{"compound": "ligand exchange between HfF4 and SiH3N(CH3)2 to give Hf(N(CH3)2)F3 and SiH3F in the gas phase", "method": "ωB97X-D3(BJ)", "r_Hf–N (new bond in product 1) [Å]": 2.00, "Mayer bond order between the newly bonded Hf and N atoms in the first product": 1.08, "Hirshfeld charge of Hf in the first product [e]": 0.93, "length of the new silicon–fluorine bond in the second reaction product [Å]": 1.61, "Si–F Mayer bond order in the second product (new bond)": 1.06, "Hirshfeld charge of the silicon atom in the second product [e]": 0.43}
{"compound": "fourth transition state in the aqueous cleavage of the Hf-N bond of Hf(NH2)3-NHHf(NH2)3 (a cluster model of a nitrogen-rich nitride of Hf) by H3PO4", "system": "3 further explicit waters, etchant at 1 mol/L, a path on which the metal first binds the new group; at this point: H transfer", "method": "B3LYP-D4/C-PCM", "distance between the central Hf and the leaving N [Å]": 2.331, "imaginary frequency (absolute value) [cm⁻¹]": 755}
{"compound": "gaseous Hf(NMe2)3(NEt2)", "method": "PBE0-D3(BJ)", "d(Hf-N), centre to ligand [Å]": 2.036, "intrinsic atomic orbital charge on the central Hf [e]": 1.35, "q_Bader(Hf), central atom [e]": 2.44}
{"compound": "third intermediate in the aqueous cleavage of the Hf-N bond of Hf(NH2)3-NHHf(NH2)3 (a cluster model of a nitrogen-rich nitride of Hf) by HF2⁻", "system": "3 further explicit waters, etchant at 1 mol/L, a path on which the metal first binds the new group; at this point: with the bond whole and a new group other than water on the metal", "method": "B3LYP-D4/C-PCM", "distance between the central Hf and the leaving N [Å]": 2.313}
{"compound": "gaseous Hf(NMe2)", "system": "name: (dimethylamido)hafnium", "method": "ωB97X-D3(BJ)", "d(Hf–N) [Å]": 1.987}
{"compound": "the gas-phase reaction Hf(CH3O)3Cp + SiH3NHSiH3 → Hf(N(SiH3)2)(CH3O)3 + CpH", "system": "second reactant: a molecular model of an imide bridge; surface modeled: silicon nitride", "method": "ωB97X-D3(BJ)", "r_Hf–N (new bond in product 1) [Å]": 2.07, "Mayer bond order between the newly bonded Hf and N atoms in the first product": 0.84, "Hirshfeld charge of Hf in the first product [e]": 0.85, "length of the new hydrogen–carbon bond in the second reaction product [Å]": 1.11, "H–C Mayer bond order in the second product (new bond)": 0.92}
{"compound": "gas-phase reaction HfCpCl3 + cyclo[NHSiH2NHSiH2] → Hf(cyclo[NSiH2NHSiH2])Cl3 + CpH", "system": "second reactant: a molecular model of a silazane ring of two Si; surface modeled: silicon nitride", "method": "ωB97X-D3(BJ)", "r_Hf–N (new bond in product 1) [Å]": 1.97, "Mayer bond order between the newly bonded Hf and N atoms in the first product": 1.16, "Hirshfeld charge of Hf in the first product [e]": 0.70, "length of the new hydrogen–carbon bond in the second reaction product [Å]": 1.11, "H–C Mayer bond order in the second product (new bond)": 0.92}
{"compound": "gaseous Hf(NEt2)4", "method": "PBE0-D3(BJ)", "d(Hf-N), centre to ligand [Å]": 2.042, "intrinsic atomic orbital charge on the central Hf [e]": 1.33, "q_Bader(Hf), central atom [e]": 2.45}
{"compound": "gas-phase reaction HfCl4 + N2H4 → Hf(NH2NH)Cl3 + HCl", "method": "ωB97X-D3(BJ)", "r_Hf–N (new bond in product 1) [Å]": 2.00, "Mayer bond order between the newly bonded Hf and N atoms in the first product": 1.42, "Hirshfeld charge of Hf in the first product [e]": 0.63, "length of the new hydrogen–chlorine bond in the second reaction product [Å]": 1.28, "H–Cl Mayer bond order in the second product (new bond)": 0.99}
{"compound": "the transition state of the gas-phase reaction Hf(N(CH3)2)3Cp + SiH3OH → Hf(N(CH3)2)2(OSiH3)Cp + HN(CH3)2", "system": "singlet path; second reactant: a molecular model of a lone silanol, in its smallest model; surface modeled: silica", "method": "ωB97X-D3(BJ)", "Hf-N distance (breaking bond) [Å]": 2.14, "Mayer bond order (MBO) of the Hf–N bond being broken": 0.78, "H-O distance (breaking bond) [Å]": 1.01, "Mayer bond order (MBO) of the H–O bond being broken": 0.78, "distance between the Hf and O atoms of the bond being made [Å]": 2.70, "MBO(Hf···O) for the bond being formed": 0.25}
{"compound": "product complex of the gas-phase reaction Hf(N(CH3)2)3Cp + SiH(NH2)3 → HfH(N(CH3)2)2Cp + Si(NH2)3(N(CH3)2)", "system": "singlet; second reactant: a molecular model of a hydride on nitride; surface modeled: silicon nitride", "method": "ωB97X-D3(BJ)", "scissile Hf–N bond distance [Å]": 2.44, "Mayer bond order of the reaction's scissile Hf–N bond": 0.33, "scissile Si–H bond distance [Å]": 1.77, "Mayer bond order of the reaction's scissile Si–H bond": 0.44, "distance between the Hf and H atoms that become bonded in the reaction [Å]": 2.01, "Mayer bond order of the Hf–H bond formed in the reaction": 0.50}
{"compound": "second intermediate in the aqueous cleavage of the Hf-N bond of Hf(OH)3-NHHf(OH)3 (a cluster model of the oxidised surface of a nitride of Hf) by H2O2 (keeping its O-O bond)", "system": "3 further explicit waters, etchant at 1 mol/L, a path on which the metal first binds the new group; at this point: with the bond whole and a new group other than water on the metal", "method": "B3LYP-D4/C-PCM", "distance between the central Hf and the leaving N [Å]": 2.372}
{"compound": "gas-phase reaction HfCpCl3 + Si(NH2)(OSiH3)3 → Hf(NH2)Cl3 + Si(OSiH3)3(cyclo[CHCHCHCHCH])", "system": "second reactant: a molecular model of an amino group on oxide; surface modeled: silicon oxynitride", "method": "ωB97X-D3(BJ)", "r_Hf–N (new bond in product 1) [Å]": 2.00, "Mayer bond order between the newly bonded Hf and N atoms in the first product": 1.21, "Hirshfeld charge of Hf in the first product [e]": 0.70, "length of the new silicon–carbon bond in the second reaction product [Å]": 1.87, "Si–C Mayer bond order in the second product (new bond)": 0.98, "q(Si) (Hirshfeld, reaction site, second product) [e]": 0.56}
{"compound": "gas-phase reaction Hf(N(CH3)2)3Cp + HOSiH2OSiH2OH → Hf(OSiH2OSiH2OH)(N(CH3)2)2Cp + HN(CH3)2", "system": "second reactant: a molecular model of a pair of neighbouring silanols; surface modeled: silica", "method": "ωB97X-D3(BJ)", "R_Hf–N (reacting bond in reactant 1) [Å]": 2.05, "Mayer's bond order for the reacting hafnium-nitrogen bond in the first-listed reactant": 1.04, "Hirshfeld partial charge on the Hf atom of the first reactant [e]": 0.63, "length of the reacting H–O bond in the second reactant [Å]": 0.97, "Mayer bond order of the reacting H-O bond in the second reactant": 0.93}
{"compound": "product complex of the gas-phase reaction Hf(N(CH3)2)4 + cyclo[NHSiH2NHSiH2] → Hf(cyclo[NSiH2NHSiH2])(N(CH3)2)3 + HN(CH3)2", "system": "singlet; second reactant: a molecular model of a silazane ring of two Si; surface modeled: silicon nitride", "method": "ωB97X-D3(BJ)", "scissile Hf–N bond distance [Å]": 2.41, "Mayer bond order of the reaction's scissile Hf–N bond": 0.36, "scissile H–N bond distance [Å]": 2.84, "Mayer bond order of the reaction's scissile H–N bond": 0.00, "distance between the Hf and N atoms that become bonded in the reaction [Å]": 2.03, "Mayer bond order of the Hf–N bond formed in the reaction": 1.12}
{"compound": "gas-phase reaction Hf(N(CH3)2)4 + cyclo[NHSiH2NHSiH2] → Hf(NHSiH2NHSiH2N(CH3)2)(N(CH3)2)3", "system": "second reactant: a molecular model of a silazane ring of two Si; surface modeled: silicon nitride", "method": "ωB97X-D3(BJ)", "remark": "the new group bends back onto the metal, which a surface may not allow; the bond is only partly broken in the product", "r_Hf–N (broken bond, product geometry) [Å]": 2.54, "Mayer bond order (MBO) of the cleaved Hf–N bond in the product": 0.23, "r(Hf–N) for the bond formed in the product [Å]": 2.12, "Mayer bond index for the Hf-N bond formed in the product": 0.95, "r(Si–N) for the bond formed in the product [Å]": 1.78, "Mayer bond index for the Si-N bond formed in the product": 0.90}
{"compound": "transition state of the gas-phase reaction Hf(N(CH3)2)3Cp + cyclo[OSiH2OSiH2] → Hf(OSiH2OSiH2N(CH3)2)(N(CH3)2)2Cp", "system": "singlet path, step 2 of 2; second reactant: a molecular model of a siloxane ring of two Si; surface modeled: silica", "method": "ωB97X-D3(BJ)", "scissile Hf–N bond distance [Å]": 2.32, "Mayer bond order of the reaction's scissile Hf–N bond": 0.42, "scissile Si–O bond distance [Å]": 1.96, "Mayer bond order of the reaction's scissile Si–O bond": 0.55, "distance between the Hf and O atoms that become bonded in the reaction [Å]": 2.19, "Mayer bond order of the Hf–O bond formed in the reaction": 0.43}
{"compound": "gas-phase reaction Hf(N(CH3)2)3Cp + SiH3NHSiH3 → Hf(N(SiH3)2)(N(CH3)2)2Cp + HN(CH3)2", "system": "second reactant: a molecular model of an imide bridge; surface modeled: silicon nitride", "method": "ωB97X-D3(BJ)", "r_Hf–N (new bond in product 1) [Å]": 2.09, "Mayer bond order between the newly bonded Hf and N atoms in the first product": 0.88, "Hirshfeld charge of Hf in the first product [e]": 0.64, "length of the new hydrogen–nitrogen bond in the second reaction product [Å]": 1.01, "H–N Mayer bond order in the second product (new bond)": 0.98}
{"compound": "gaseous Hf(NCO)4", "method": "PBE0-D3(BJ)", "d(Hf-N), centre to ligand [Å]": 2.006, "intrinsic atomic orbital charge on the central Hf [e]": 1.60, "q_Bader(Hf), central atom [e]": 2.65}
{"compound": "gaseous Hf(NH2)(NMe2)", "system": "name: amido(dimethylamido)hafnium", "method": "ωB97X-D3(BJ)", "distance between the central Hf atom and a coordinating N atom [Å]": 2.008, "N–Hf–N angle [deg]": 130}
{"compound": "gaseous Hf(NH3)⁺", "system": "doublet, cation of: amminehafnium", "method": "ωB97X-D3(BJ)", "d(Hf–N) [Å]": 2.261}
{"compound": "gaseous Hf(NH2)2(NMe2)⁻", "system": "singlet, anion of: diamido(dimethylamido)hafnium", "method": "ωB97X-D3(BJ)", "distance between the central Hf atom and a coordinating N atom [Å]": 2.073, "smallest ∠(N–Hf–N) [deg]": 113, "largest angle subtended at Hf by two N atoms [deg]": 129}
{"compound": "reactant complex of the gas-phase reaction Hf(N(CH3)2)4 + SiH(NH2)3 → HfH(N(CH3)2)3 + Si(NH2)3(N(CH3)2)", "system": "singlet; second reactant: a molecular model of a hydride on nitride; surface modeled: silicon nitride", "method": "ωB97X-D3(BJ)", "scissile Hf–N bond distance [Å]": 2.42, "Mayer bond order of the reaction's scissile Hf–N bond": 0.35, "scissile Si–H bond distance [Å]": 1.53, "Mayer bond order of the reaction's scissile Si–H bond": 0.94, "distance between the Hf and H atoms that become bonded in the reaction [Å]": 4.04, "Mayer bond order of the Hf–H bond formed in the reaction": 0.00}
{"compound": "gaseous Hf(NEt2)", "system": "name: (diethylamido)hafnium", "method": "ωB97X-D3(BJ)", "d(Hf–N) [Å]": 1.986}
{"compound": "gas-phase reaction Hf(N(CH3)2)3Cp + cyclo[CH2SiH2CH2SiH2] → Hf(CH2SiH2CH2SiH2N(CH3)2)(N(CH3)2)2Cp", "system": "second reactant: a molecular model of a carbosilane ring of two Si; surface modeled: a low-k organosilicate", "method": "ωB97X-D3(BJ)", "R_Hf–N (reacting bond in reactant 1) [Å]": 2.05, "Mayer's bond order for the reacting hafnium-nitrogen bond in the first-listed reactant": 1.04, "Hirshfeld partial charge on the Hf atom of the first reactant [e]": 0.63, "length of the reacting Si–C bond in the second reactant [Å]": 1.89, "Mayer bond order of the reacting Si-C bond in the second reactant": 1.03, "q(Si) (Hirshfeld, reacting atom of reactant 2) [e]": 0.34}